Crystal & Space group & Case & Theory & Remark & Result \\
\hline
Nb2PS10 & P21212 & O on S's site, site 4c at 0.19 0.72 0.07 & HSE06 hybrid DFT & - & (0/−2) thermodynamic transition level above the valence band edge 1.44 eV; (0/−2) thermodynamic transition level below the conduction band edge 0.92 eV \\
anti-bixbyite Mg$_{3}$N$_{2}$ & - & Li interstitial & HSE06 hybrid DFT & - & (+1/0) thermodynamic transition level above the valence band edge 2.72 eV; (+1/0) thermodynamic transition level below the conduction band edge 0.03 eV \\
orthorhombic Y$_{2}$W$_{3}$O$_{12}$ & Pbcn, No. 60 & Nb on the W site, Wyckoff position 8d at (0.14, 0.11, 0.38) & DD-RSH-CAM & further charges may be stable & (+2/+1) thermodynamic transition level above the valence band edge 2.88 eV; (+2/+1) thermodynamic transition level below the conduction band edge 6.06 eV; (+1/−1) thermodynamic transition level above the valence band edge 3.41 eV; (+1/−1) thermodynamic transition level below the conduction band edge 5.54 eV \\
monoclinic CuGaOS & P2$_{1}$/c, No. 14 & N on the O site & HSE06 hybrid DFT & - & (0/−1) thermodynamic transition level above the valence band edge 0.13 eV; (0/−1) thermodynamic transition level below the conduction band edge 1.21 eV \\
Y3ScO6 & Ia-3 & O vacancy & r2SCAN with HSE06 band edges & - & (−1/−2) thermodynamic transition level above the valence band edge 5.31 eV; (−1/−2) thermodynamic transition level below the conduction band edge 0.06 eV \\
monoclinic Sn(SO$_{3}$)$_{2}$ & P2$_{1}$/c, No. 14 & N on the O site, Wyckoff 4e, x = 0.37, y = 0.65, z = 0.58 & r2SCAN with HSE06 band edges & - & (0/−1) thermodynamic transition level above the valence band edge 2.52 eV; (0/−1) thermodynamic transition level below the conduction band edge 1.85 eV \\
monoclinic ZrO2 & P21/c & Nb on Zr's site next to a vacancy of O & HSE06 hybrid DFT & - & (+3/+2) thermodynamic transition level above the valence band edge 3.11 eV; (+3/+2) thermodynamic transition level below the conduction band edge 2.09 eV; (+2/+1) thermodynamic transition level above the valence band edge 3.70 eV; (+2/+1) thermodynamic transition level below the conduction band edge 1.51 eV; (+1/0) thermodynamic transition level above the valence band edge 3.88 eV; (+1/0) thermodynamic transition level below the conduction band edge 1.32 eV \\
orthorhombic Sb2Se3 & Pnma & H on Se's site, site 4c at 0.37 0.25 0.55 & DD-RSH-CAM & - & (+1/−1) thermodynamic transition level above the valence band edge 1.11 eV; (+1/−1) thermodynamic transition level below the conduction band edge 0.27 eV \\